Calculated properties

Mn2B (I4/mcm), +3% uniaxial strain along [100] / WC / D(E) averaged from about 0.2 eV below to about 0.2 eV above EF: 0.798 states/eV per atom
Ce2PdGe (P21/m) / GGA-PBEsol / D(E) averaged from about 0.2 eV below to about 0.2 eV above EF: 2.888 states/eV per atom / DOS spin polarization near EF: 53.50 % / highest spin magnetic moment among all atomic sites: 0.633 μB
Na2MoF6 (P-31m), -0.75% biaxial strain in the (10-10) plane / GGA-PBEsol / D(E) averaged from about 0.2 eV below to about 0.2 eV above EF: 0.885 states/eV per atom / DOS spin polarization near EF: 100 % / highest spin magnetic moment among all atomic sites: 1.687 μB
TiSiP (P4/nmm), +0.5% uniaxial strain along [110] / r²SCAN / D(E) averaged from about 0.2 eV below to about 0.2 eV above EF: 0.332 states/eV per atom / energy relative to the unstrained structure: 0.359 meV/atom / uniaxial stress (tension positive): 1.609 GPa
Fe4Cd3Ge (P4/mmm) / PBEsol+SOC / D(E) averaged from about 0.2 eV below to about 0.2 eV above EF: 0.922 states/eV per atom / highest spin magnetic moment among all atomic sites: 2.569 μB / magnitude of the largest atomic orbital magnetic moment: 0.082 μB
Mo3CrAl2C2 (P3m1), +6.75% shear strain between [1-100] and [11-20] / GGA-PBEsol / D(E) averaged from about 0.2 eV below to about 0.2 eV above EF: 0.695 states/eV per atom / energy relative to the unstrained structure: 23.09 meV/atom / shear stress: 8.402 GPa
B20 PtAl (P213), -2.4% uniaxial strain along [001] / SCAN / D(E) averaged from about 0.2 eV below to about 0.2 eV above EF: 0.180 states/eV per atom
ordered Ba0.5Sr0.5MgSi (P4mm) / SCAN / D(E) averaged from about 0.2 eV below to about 0.2 eV above EF: 0.069 states/eV per atom
Ir2Co2PdAl5 (C2/m) / r²SCAN / D(E) averaged from about 0.2 eV below to about 0.2 eV above EF: 0.239 states/eV per atom / DOS spin polarization near EF: 39.61 % / highest spin magnetic moment among all atomic sites: 1.073 μB
TaAg8 (I4/mmm), at 4 GPa / GGA-PBEsol / D(E) averaged from about 0.2 eV below to about 0.2 eV above EF: 0.388 states/eV per atom
ZrW2SeS5 (Cm) / r²SCAN / D(E) averaged from about 0.2 eV below to about 0.2 eV above EF: 0.581 states/eV per atom
Ba2Zr2N5 (P4/mmm), on the lattice of Ba2Zr2O5 / r²SCAN / D(E) averaged from about 0.2 eV below to about 0.2 eV above EF: 0.802 states/eV per atom